r2SCAN+SOC gives TaTi2Mo5 in Fmmm an average DOS within approximately ±0.4 eV of the Fermi level of 0.937 states/eV per atom.